Simulation summary

Within r2SCAN+SOC, the (101) surface plane of FLaPRh [No. 129] (thickness t = 10.7 Å) is found to have an E_vac − EF of 3.83 eV. The (110) surface of MnPdAl2 [P4/mmm] (4.0 Å film) was studied in optB86b-vdW+SOC, where its E_vac − EF equals 4.73 eV. Within r2SCAN+SOC, the (10-10) surface plane of Au2CaIn [No. 194] (thickness t = 12.2 Å) is found to have an E_vac − EF of 3.53 eV. The (111) surface plane of Ba6PdSr2 [No. 225] (thickness t = 7.2 Å) was studied in optB88-vdW, where its E_vac − EF equals 2.30 eV. Within DFT-HSE06, the (11-20) surface plane of CrMo2N4V [No. 156] (thickness t = 5.5 Å) is found to have an E_vac − EF of 4.13 eV. The (100) surface plane of As2CuY [No. 139] (thickness t = 9.6 Å) was studied in GAM, where its E_vac − EF equals 4.14 eV. Within DFT-PBEsol, the (110) surface of MgAg2In [Fm-3m] (9.4 Å film) is found to have an E_vac − EF of 4.24 eV. Within DFT-r2SCAN, a (100) film of LaAuInGa2 (about 9 Å thick ({100} on the underlying tetragonal axes), with Tl for the outermost Ga) is found to have an E_vac − EF of 4.07 eV.